Simulation summary

When polar o-HfO<sub>2</sub> co-doped on the cation sublattice with La (6.25%) and Nb (6.25%) (zero external stress, single Hf<sub>28</sub>La<sub>2</sub>Nb<sub>2</sub>O<sub>64</sub> SQS cell, concerted ferroelectric switching by O migration across the cation layers via Pbcm) is calculated with HSE06 on r²SCAN+rVV10 geometries, the calculated band gap (at the transition state) is 4.64 eV.